DFT results

## an N vacancy near the interface of Si3N4 on the polar faces of Al0.25Ga0.75N, 2.3 Å into the amorphous Si3N4 from interface 2, the N face, (000-1), of Al0.25Ga0.75N against Si3N4, at a site bonded to 3 Si
HISS results
remark: one site in one model; a metastable level in HSE06; the glass itself may hold the carrier; the defect moves or rebonds away from this site; not converged with the cell's size; the same calculation in HSE06 missed its lab check
-2/-3 CTL relative to the Al₀.₂₅Ga₀.₇₅N VBM: 4.59 eV

## monoclinic hafnium dioxide, F–H defect pair (F_O–Hᵢ), charge -2, at a 4-fold site of O, C1 symmetry, atom: the defect's H, with 3 Hf, 4 O and 1 F as neighbours
DFT-r2SCAN results
largest wavenumber from the one-atom partial Hessian (rest of the lattice frozen): 1716 1/cm
Einstein wavenumber along the intermediate principal axis (all other atoms fixed): 1395 1/cm
Einstein wavenumber along the softest principal axis (all other atoms fixed): 960 1/cm

## reaction Ru(cymene)(chd)* → Ru(cyclo[C(CH(CH3)2)CHCHC(CH2)CHCH])(chd)* + H* on Ru(0001), chd: 1,3-cyclohexadiene, cymene: p-cymene
rev-vdW-DF2 results
transition-state C–H bond length for the bond being broken: 1.42 Å
rigid-slab imaginary frequency at the first-order saddle point, given as a positive number: 815 1/cm
transition-state net Bader charge of the adsorbate: -0.18 e
zero-point energy contribution to the forward activation barrier: -0.12 eV

## Si(100)-(2×1):H (one H on each dimer atom) with 6.8 H per nm² replaced by Cl, removal of one surface atom as SiCl4(g), 1.18 nm² cell
HSE06//r2SCAN+rVV10 results
remark: not checked against measurements; an upper bound
lowest removal energy found among the sites, with any ligands supplied by the surface: 5.40 eV

## formation of CH₂CC* and an adsorbed hydrogen atom from CH₃CC* on silicon-terminated C49-type TiSi₂(021) (Miller indices for a < c < b)
RPBE//rev-vdW-DF2 results
barrier height from the adsorbed reactant to the transition state: 1.31 eV

## PF₃ adsorbate on Ir(111)
r2SCAN+rVV10//rev-vdW-DF2 results
remark: the same calculation in rev-vdW-DF2 missed its lab check on binding energies
ΔG of adsorption at 200 °C and a pressure of 10 Pa, harmonic adsorbate model: -1.20 eV
ΔG of adsorption at 300 °C and a pressure of 10 Pa, harmonic adsorbate model: -0.95 eV
ΔG of adsorption at 400 °C and a pressure of 10 Pa, harmonic adsorbate model: -0.70 eV

## tungsten (W) in #229, substitutional Cl atom (Cl_W)
RPBE results
remark: not checked against measurements
ΔE_f relative to the most stable Cl site: 0.00 eV

## alpha-quartz SiO2 in P3221, F on O's site next to P on Si's site, charge 0, atom: O with 1 P at 1.60 Å and 1 Si at 1.61 Å, 1.5 Å from the defect
PBEsol ΔSCF on r2SCAN geometries results
remark: such values missed their lab check
change in oxygen 1s binding energy from its perfect-crystal value: -0.10 eV

## dihafnium silicide (Hf₂Si) in #140, (001) top surface, current in that plane and perpendicular to [100], single crystal with fully diffuse surfaces
r2SCAN + a Boltzmann size-effect model results
remark: not checked against measurements; its bulk resistivity comes from a calculation that missed its lab check
resistivity of a 5 nm wide square wire at 295 K: 101 micro-ohm cm
resistivity of a 10 nm wide square wire at 295 K: 67.5 micro-ohm cm
resistivity of a 20 nm wide square wire at 295 K: 50.1 micro-ohm cm

## added Mo atom in a-Ta₂O₅, charge 0, mean over cells
DFT-r2SCAN results
remark: a learned potential made the glass; charge or spin leaves the guest in some cells; a saddle is unconfirmed; an electronic state is unsure
Q_Bader(Mo) at the saddle point of the migration path: 1.21 e
net spin moment at the migration saddle point: 1.3 μB
d_NN(Mo) at the migration transition state: 2.03 Å
network deformation energy of the glass in the activated state of the diffusion hop: 2.31 eV

## 4H-silicon carbide, As–B defect pair (As_Si–B_Si), in its lowest form at each charge
DFT-HSE06 results
remark: not checked against measurements
defect relaxation volume for q = 0: -4.7 Å^3
slope of the defect formation energy versus biaxial strain in the (001) plane (tensile positive) for charge state 0: 126 meV/%
strain derivative of the defect formation energy for uniaxial stress along [100] (tensile strain positive), charge state 0, minimum over defect orientations: 49 meV/%
dE_f/dε for uniaxial stress ∥ [100] (ε > 0 in tension, q = 0, max. over orientations): 51 meV/%

## B-Nb2O5 in C2/c, Si on Nb's site
DFT-HSE06 results
remark: the host's gap is unsure; not checked against measurements
(3+/-) defect level above the top of the valence band: 1.78 eV
(3+/-) defect level below the bottom of the conduction band: 2.39 eV

## second transition state in the aqueous cleavage of the Si-H bond of Si(GeH3)F2-H (a cluster model of SiGe) by F⁻, 3 further explicit waters, etchant at 1 mol/L, associative path; at this point: Si-O forms and Si-F breaks
B3LYP-D4/C-PCM results
d(Si–H) for the bond to the leaving group: 1.483 Å
imaginary frequency magnitude: 33 1/cm
Si-O distance (forming bond): 3.295 Å
angle between the forming bond and the leaving-group bond: 88 °

## 2H-aluminum nitride, Ta at the Al position (Ta_Al), charge +2, no free-carrier scattering, 1e20 defects/cm³
r2SCAN + T-matrix and Boltzmann transport results
remark: this method missed its lab check on dopants that give free carriers; the defect's scattering is probably a little low
average phonon-defect scattering rate at 2 THz: 8.1 ns⁻¹
average phonon-defect scattering rate at 3 THz: 200 ns⁻¹
average phonon-defect scattering rate at 4 THz: 460 ns⁻¹
average phonon-defect scattering rate at 6 THz: 120 ns⁻¹
average phonon-defect scattering rate at 8 THz: 92 ns⁻¹
average phonon-defect scattering rate at 12 THz: 110 ns⁻¹

## O at an interstitial site in a-InGaZnO₄, at a site where it rests at charge 0 as a peroxide ion, with O bonded to In at 2.16 Å, In at 2.40 Å, and O bonded to Ga at 1.86 Å, In at 2.24 Å, Fermi level at the conduction band minimum, against ½O2
HISS results
remark: a learned potential made the glass; not checked against measurements, and a related check on crystals missed; one site in one model
charged-state formation energy (q = 0): 0.94 eV
charged-state formation energy (q = -2): -2.53 eV

## amorphous mixed oxide of indium, gallium and zinc in the atomic proportions 4:2:3, O atom (bonded to 2 In, 1 Ga and 1 Zn at 1.96 to 2.32 Å), defect-free, quenched sample 5
r2SCAN with semicore states results
remark: such values missed their lab check; a learned potential made the glass
¹⁷O C_Q: 2.97 MHz

## aqueous [Rh(H2O)6]³⁺, octahedral, singlet
ωB97M-V/SMD//B3LYP-D4 with no outer waters results
WBI for the Rh–O_water bond: 0.37

## a-Si₃N₄ with 4.3 NH₂/nm² and 4.3 NH/nm², triethylaluminium adsorbed, 1.16 nm² cell
transition-state theory on ωB97M-V//r2SCAN+rVV10 results
remark: not checked against measurements; one patch of a glass that a learned potential made; the slab has a lower form
activation energy for molecular desorption from the Arrhenius equation at 250 °C: 1.77 eV
log10 of the molecular desorption rate constant in s⁻¹ at 150 °C: -1.5
log10 of the molecular desorption rate constant in s⁻¹ at 250 °C: 2.5
log10 of the molecular desorption rate constant in s⁻¹ at 350 °C: 5.2
log10 of the molecular desorption rate constant in s⁻¹ at 450 °C: 7.2

## amorphous mixed oxide of indium, gallium and zinc in the atomic proportions 10:1:1, O atom (bonded to 3 In and 1 Zn; 3.56 Å from the defect) (the higher in coupling of 2 such) at an O vacancy (charge +2; the missing O was bonded to 3 In; nearest metals In at 2.4 Å, In at 2.6 Å, In at 2.9 Å, In at 2.9 Å and Zn at 3.2 Å)
DFT-r2SCAN results
remark: such values missed their lab check; a learned potential made the glass
¹⁷O C_Q: 3.67 MHz
EFG tensor asymmetry: 0.59

## one Cr atom on free-standing monolayer 1T-TiS2 with one S vacancy in the upper face
rev-vdW-DF2 on r2SCAN+rVV10 geometries results
remark: the same calculation in r2SCAN+rVV10 missed its lab check
saddle-point energy for passing through, measured from the free-atom limit: -1.65 eV
energy relative to an adatom on the pristine sheet at the transition state for passing through: 1.82 eV

## gaseous Ti(NMe2)4⁺, doublet, cation of: tetrakis(dimethylamido)titanium (TDMAT)
ωB97X-D3(BJ) results
Hirshfeld partial charge on titanium: 0.52 e
minimum Hirshfeld fragment charge q(NMe₂) of one dimethylamido ligand: 0.03 e
most positive Hirshfeld partial charge on a single N(CH3)2 ligand: 0.39 e
net Hirshfeld spin population at the Ti site: -0.03
lowest Hirshfeld spin population of any NMe2 ligand: 0.02
maximum Hirshfeld spin population (α − β) of one N(CH₃)₂ fragment: 0.93

## niobium gallium carbide MAX phase in #194, r2SCAN structure
LAK + Boltzmann transport with a constant mean free path results
remark: the same calculation in r2SCAN missed its lab check; a component's sign depends on the scattering that is assumed; so anisotropic that a polycrystal's value can lie far from the mean
ordinary R_H (B ∥ a, B → 0, 295 K): -1.06 ×10⁻¹⁰ m³/C
low-field ordinary Hall coefficient R_H at 295 K for B ∥ c: 0.974 ×10⁻¹⁰ m³/C
directional mean of the ordinary Hall coefficient for ω_cτ ≪ 1 at 295 K (R_H < 0 for electrons): -0.382 ×10⁻¹⁰ m³/C

## polar o-Hf₀.₅Zr₀.₅O₂ with 3.12% of the cations replaced by Ca and 1.56% of the O sites left vacant as compensation, clamped to the polar phase's (111) plane at -3% biaxial strain, in its own lowest orientation, one quasi-random Zr16Hf15CaO63 cell
r2SCAN+rVV10 results
remark: not checked against measurements
energy relative to the polar orthorhombic Pca2_1 film: -0.3 meV per formula unit

## fluorinated In₂O₃(111) in the bixbyite structure, with 3.4 bridging F nm⁻², after replacing 1.1 O nm⁻² by 2 F each, removal of one surface atom as InF3(g), 1.78 nm² cell
rev-vdW-DF2//r2SCAN+rVV10 results
remark: not checked against measurements; an upper bound
lowest removal energy found among the sites, with any ligands supplied by the surface: 5.04 eV